DFT results

## rubidium lithium thorium oxide (Rb2Li2ThO4) (#12), +0.75% equibiaxial strain in (010)
r²SCAN+D3(BJ)-ATM results
remark: without LO-TO splitting
highest Γ-point phonon frequency: 573 cm^-1

## ZrRhPdCu (Pmmm)
PET-OMAD-S (machine-learned potential) results
bulk modulus B0: 178 GPa

## barium vanadium oxide (Ba2V3O9) (#4), +2.25% [001] uniaxial strain, lateral dimensions fixed
r²SCAN results
magnetic moment: 0.07 Bohr magnetons per atom

## WGe2 (I4/mmm), +1.5% uniaxial strain along [100]
r²SCAN+SOC results
calculated band gap: 0.00 eV

## Na2Ga2S2TeSe (#6)
PET-MAD-S 1.6 (machine-learned potential) results
remark: without LO-TO splitting
highest Γ-point phonon frequency: 460 cm^-1

## LaCuPdAu intermetallic (#47)
PET-OMAD-S (machine-learned potential) results
volume: 19.3 A^3/atom

## In2Ga2AlAs5 (I-4m2)
PET-OMAD-S (machine-learned potential) results
volume: 24.9 A^3/atom

## AgCu2PS4 (#31), +1.6% equibiaxial strain in (001)
GGA-PBEsol results
remark: doubtful
static dielectric constant: 11.1

## In2Al2N3As (#6), -3% equibiaxial strain in (001)
PET-MAD-S 1.6 (machine-learned potential) results
remark: without LO-TO splitting
highest Γ-point phonon frequency: 691 cm^-1

## magnesium mercury telluride (Mg3Hg2Te5) (#160)
DFT-LDA results
CBM effective mass: 0.05 m_0

## lead tin oxide (Pb3SnO) (#221)
GGA-PBEsol results
near-Fermi-level density of states (DOS, window half-width ≈ 0.2 eV): 0.259 states/eV per atom
Voigt–Reuss–Hill shear modulus: 22.40 GPa
VRH-averaged elastic modulus E: 60.02 GPa
elastic modulus C11: 111.4 GPa
elastic modulus C12: 37.97 GPa
elastic modulus C44: 15.90 GPa

## Zn4Se3Te (Cm)
Stillinger-Weber (force field) results
Debye temperature from elastic wave velocities: 286.1 K

## Na2Ga2OSe3 (#5), under uniaxial strain of -1% in the [010] direction
r²SCAN results
remark: without LO-TO splitting
highest Γ-point phonon frequency: 622 cm^-1

## CaSiSeO6 (P312), on the lattice of CaGeSeO6
r²SCAN results
static dielectric constant: 10.3

## Cd2P2O7 (#12), keeping the Co2P2O7 lattice
HSE results
calculated band gap: 5.42 eV

## hafnium tantalum carbide (Hf3TaC4) (#47)
GGA-PBEsol results
volume: 11.8 A^3/atom

## titanium niobium nitride (Ti2NbN3) (#139)
LAK results
calculated band gap: 0.00 eV

## Be2Hg2STe3 (#25)
PBEsol+D3(BJ) results
calculated minimum direct band gap: 0.227 eV

## scandium indium gallium nitride (Sc2InGa2N5) (#12)
HSE results
CBM effective mass: 0.54 m_0

## calcium mercury iodide (CaHgI2) (#166), +1.5% equibiaxial strain in (11-20)
rev-vdW-DF2 results
strain energy per atom: 1.124 meV per atom
average in-plane stress (tensile positive): 0.282 GPa

## isoferroplatinum (FePt3), under uniaxial strain of -1.5% in the [110] direction
HSE results
remark: not the ground state
near-Fermi-level density of states (DOS, window half-width ≈ 0.2 eV): 0.344 states/eV per atom
spin polarisation near the Fermi level: -19.98 %
maximum site-projected spin moment: 3.849 μB
strain energy per atom: 3.359 meV per atom
uniaxial stress σ (positive in tension): -4.827 GPa
experiment: unstrained FePt3 (Pm-3m): ordered moment = 3.3 μB (for Fe)

## TiNbCN (#123)
r²SCAN results
volume: 10.5 A^3/atom

## indium gallium nitride (In5GaN6) (#157)
HSE results
calculated minimum direct band gap: 1.008 eV

## manganese platinum germanide (Mn2PtGe) (#123), -3.6% [100] uniaxial strain, lateral dimensions fixed
SevenNet-0 (machine-learned potential) results
lowest optical phonon frequency at Γ (imaginary shown as negative): -70.44 cm^-1